DFT results

anatase TiO$_2$, Cu$_\text{Ti}$ defect, charge +1, spin 2, about Cs symmetry, nucleus: Ti with 6 O at 1.84 to 2.28 Å, 3.32 Å from the atom with the most spin by r2SCAN on HSE06 geometries (remark: hardly checked against measurements for such a metal; a lower, rearranged state exists; in a test radical the isotropic part was over 25% off the all-electron value) => isotropic HFCC of titanium-47 2.47 MHz, anisotropic HFCC b(⁴⁷Ti) in A∥ = A$_{iso}$ + 2b 0.06 MHz